Computed values

tetragonal Cu2CdGeSe4, In-for-Cu substitution, 1 of 8 replaced | HSE06 | calculated largest energy gap near the Fermi level 0.396 eV | calculated ε(lowest unoccupied) − ε(highest occupied) 0.000 eV [experiment: undoped Cu2CdGeSe4 (α, stannite type, I-42m): band gap = 1.2 eV]
TiAl8 (#139) | HSE06 (remark: doubtful: it includes the strain energy of another functional's geometry) | enthalpy of formation -0.1 eV atom⁻¹
Al5GaSi6P6 (#8) | PET-OMat-S (machine-learned potential) | volume 21 Å³ per atom
MnFePdNi (#156), Pt-for-Ni substitution, with 25% platinum | PBEsol (remark: doubtful) | N(E) within ~0.4 eV of E_F 1.131 states/eV per atom | electron spin polarization in an energy window around E_F 1.03 % | total magnetic moment per cell 0.792 Bohr magnetons | largest local magnetic moment (spin contribution) 1.721 Bohr magnetons